HgGa2Te4 [I-42m], (103) surface plane by r2SCAN+rVV10 => surface formation energy 0.39 J/m^2